Simulation summary

orthorhombic Co$_{3}$GeSi (No. 63), without spin polarization; DFT (PBEsol); lattice constant a 2.802 Å; lattice constant b 11.60 Å; lattice constant c 7.134 Å; density 7.946 g/cm³; mean distance to the nearest neighbour 2.288 Å
orthorhombic ZrSc$_{2}$Pt$_{3}$Zn$_{3}$ (No. 38); r2SCAN meta-GGA; lattice constant a 3.549 Å; lattice constant b 12.34 Å; lattice constant c 7.101 Å; density 10.28 g/cm³; mean distance to the nearest neighbour 2.668 Å
In2Ga3P4Sb (R3m); r2SCAN meta-GGA; lattice constant a 4.081 Å; lattice constant c 50.13 Å; density 4.716 g/cm³; mean distance to the nearest neighbour 2.439 Å; shortest distance from In to its first shell of neighbours 2.523 Å; longest distance from In to its first shell of neighbours 2.561 Å
rhombohedral Ba$_{2}$SrV$_{2}$O$_{8}$ (No. 166); HSE06 hybrid DFT; lattice constant a 5.766 Å; lattice constant c 20.95 Å; density 4.890 g/cm³; mean distance to the nearest neighbour 1.898 Å